Computed values

## V8Ti5 [R-3m, No. 166]
DFT-LDA results
density of states within about 0.4 eV of the Fermi level: 1.678 states/eV per atom

## Rh5ZrSi [P4/mmm, No. 123], neutral Ar in an interstitial position (Ar(i)), 28-atom cell
HSE results
density of states within about 0.4 eV of the Fermi level: 0.534 states/eV per atom

## CuZr4C2N [R-3m, No. 166], neutral Zr vacancy defect (VZr) (3-fold site), 32-atom cell
HSE results
density of states within about 0.4 eV of the Fermi level: 0.379 states/eV per atom

## PtTe [R-3m, No. 166], Ta-on-Pt substitution (TaPt), 1 in 14
HSE results
density of states within about 0.4 eV of the Fermi level: 0.365 states/eV per atom

## MoRuRhCo [Pm], neutral Ru vacancy (next to 2 Co, 4 Mo, 4 Rh and 2 Ru), 32-atom cell
vdW-DF2 results
density of states within about 0.4 eV of the Fermi level: 0.893 states/eV per atom

## Sn4Hf5 [P63/mcm, No. 193]
r²SCAN results
density of states within about 0.4 eV of the Fermi level: 0.482 states/eV per atom

## VHf3S2Se6 [Cm, No. 8]
r²SCAN+D3(BJ) results
density of states within about 0.4 eV of the Fermi level: 0.270 states/eV per atom
spin polarisation near the Fermi level: 62.54 %
largest spin moment on one atom: 1.285 μB

## Ru3BiO6 [R3, No. 146]
OFR2 results
density of states within about 0.4 eV of the Fermi level: 0.654 states/eV per atom

## Ru2Co3Ni5 [P3m1]
AM05 results
density of states within about 0.4 eV of the Fermi level: 1.239 states/eV per atom
spin polarisation near the Fermi level: -38.99 %
largest spin moment on one atom: 1.822 μB

## BiAgAuSe3 [P21/m, No. 11]
vdW-DF results
density of states within about 0.4 eV of the Fermi level: 0.395 states/eV per atom

## Sr2AgGa [P21/m], neutral Sr vacancy (next to 4 Ag and 3 Ga), 32-atom cell
HSE results
density of states within about 0.4 eV of the Fermi level: 0.588 states/eV per atom

## Al2NbTi5C4 [P3m1, No. 156], neutral C vacancy defect (VC) (site 4 of 4), 48-atom cell
r²SCAN results
density of states within about 0.4 eV of the Fermi level: 0.355 states/eV per atom

## Ti2RhPtAg2Al2 [P-4m2]
r²SCAN+SOC results
density of states within about 0.4 eV of the Fermi level: 0.555 states/eV per atom

## Nb3N [Pnma, No. 62]
GGA-PBEsol results
density of states within about 0.4 eV of the Fermi level: 0.531 states/eV per atom

## Ta3CSe3 [R-3, No. 148]
r²SCAN+D3(BJ) results
density of states within about 0.4 eV of the Fermi level: 0.392 states/eV per atom

## IrCr3Hf2 [P63/mmc, No. 194], Ti-on-Hf substitution (TiHf), 25% Ti
TM results
density of states within about 0.4 eV of the Fermi level: 0.952 states/eV per atom

## PtCaRa2O6 [Fm-3m, No. 225], neutral native O interstitial (O(i)), 40-atom cell
DFT-LDA results
density of states within about 0.4 eV of the Fermi level: 0.615 states/eV per atom

## Os3UB2 [P6/mmm, No. 191]
GGA-PBEsol results
remark: doubtful
density of states within about 0.4 eV of the Fermi level: 0.788 states/eV per atom

## Sn4Ti7 [C2/m, No. 12], Cd-on-Sn substitution (CdSn) (10-fold site), 1 in 12
HSE results
density of states within about 0.4 eV of the Fermi level: 0.603 states/eV per atom

## Pd3MgP [P-1, No. 2], neutral P antisite on the Pd site (PPd) (site 1 of 3), 30-atom cell
optB88-vdW results
density of states within about 0.4 eV of the Fermi level: 0.388 states/eV per atom

## Cr3V [P4/mmm, No. 123], neutral Cr vacancy defect (Va(Cr)) (next to 8 Cr), 32-atom cell
r²SCAN+rVV10 results
density of states within about 0.4 eV of the Fermi level: 0.734 states/eV per atom

## Cu4Au3 [Fmmm, No. 69]
GGA-PBEsol results
remark: doubtful: it relaxed to a cell whose proportions differ from the given one's by over 8%
density of states within about 0.4 eV of the Fermi level: 0.286 states/eV per atom

## InB4Sb5 [Cm, No. 8], neutral Sb vacancy defect (VSb) (next to 3 B), 30-atom cell
DFT-LDA results
density of states within about 0.4 eV of the Fermi level: 0.153 states/eV per atom

## ordered Zr0.5Ti0.5Se2 [P2/m, No. 10], Hf-on-Zr substitution (HfZr), 1 in 4
r²SCAN+D3(BJ)-ATM results
density of states within about 0.4 eV of the Fermi level: 0.177 states/eV per atom

## Sn2CuPd5 [Pbam, No. 55]
HSE results
density of states within about 0.4 eV of the Fermi level: 0.306 states/eV per atom

## Cr5Te4Se4 [C2/m]
mBEEF results
density of states within about 0.4 eV of the Fermi level: 0.291 states/eV per atom
spin polarisation near the Fermi level: 59.84 %
largest spin moment on one atom: 3.198 μB

## CsCl-type RuTi, Rh-on-Ti substitution (RhTi), 1 in 16
r²SCAN+SOC results
density of states within about 0.4 eV of the Fermi level: 0.415 states/eV per atom

## Cu4La2CaSi4 [Immm, No. 71], neutral Cu antisite on the Si site (CuSi) (3-fold site), 33-atom cell
r²SCAN results
density of states within about 0.4 eV of the Fermi level: 0.434 states/eV per atom

## In3Au4Sb3Bi2 [Cm, No. 8]
HSE12s results
density of states within about 0.4 eV of the Fermi level: 0.315 states/eV per atom

## Ga3PdSc4 [Pmm2, No. 25], Nb-on-Sc substitution (NbSc) (next to 7 Ga), 1 in 16
HSEsol results
density of states within about 0.4 eV of the Fermi level: 0.535 states/eV per atom

## Cr5Ti3 [Im-3m, No. 229]
optB88-vdW results
remark: doubtful
density of states within about 0.4 eV of the Fermi level: 1.376 states/eV per atom
spin polarisation near the Fermi level: -17.68 %
largest spin moment on one atom: 0.643 μB

## VZn2O4 [Imma, No. 74]
GGA-PBEsol results
density of states within about 0.4 eV of the Fermi level: 0.402 states/eV per atom
spin polarisation near the Fermi level: 84.10 %
largest spin moment on one atom: 0.811 μB